Simulation summary

crystal	case	method	remark	static relative permittivity ε_r (lowest principal value)	principal static dielectric constant ε_2 (ε_1 ≤ ε_2 ≤ ε_3)	largest eigenvalue of the static dielectric tensor
perovskite cell of 8 BaTiO₃ units with co-substitution of 6 Ba by Nd and 6 Ti by Al	one quasi-random cell, stress-free, space group Ama2, pseudocubic axes a ≤ b ≤ c, single domain at 0 K and fixed strain	r2SCAN+rVV10 with PBEsol's Born charges and ε∞	this method missed its lab check	29.3	32.7	36.6
rock-salt MgO with 2 Zr for Mg and 2 Mg vacancies in 16 formula units	lowest arrangement found, stress-free, space group C2/m, pseudocubic axes a ≤ b ≤ c, single domain at 0 K and fixed strain	LDA	the same calculation in r2SCAN+rVV10 missed its lab check; r2SCAN+rVV10 misses the rise in permittivity seen in real (Be,Mg)O films	10.0	13.3	14.7
perovskite CaTiO₃ with Ca partly replaced by 1 La and 1 K in 8 formula units	lowest arrangement found, stress-free, space group R3, pseudocubic axes a ≤ b ≤ c, single domain at 0 K and fixed strain	r2SCAN+rVV10 with PBEsol's Born charges and ε∞	this method missed its lab check; the perovskite cell's tilts and polarity may come from its cation order; a very soft mode makes the permittivity uncertain along one axis; the cell is polar, so this may be a frozen ferroelectric's response; r2SCAN+rVV10 overestimates undoped CaTiO3's permittivity	56.1	188	188